Calculated properties

According to G0W0@r²SCAN, with spin-orbit coupling where it matters, averaged at 300 K, over all directions, ordered Ga$_{0.75}$Al$_{0.25}$Sb (P$\bar{4}$3m) has an average hole effective mass (G0W0) of 0.313 m₀.

At the G0W0@r²SCAN, with spin-orbit coupling where it matters, averaged at 300 K, over all directions level, zinc-blende MgTe shows an average hole effective mass (G0W0) of 0.964 m₀.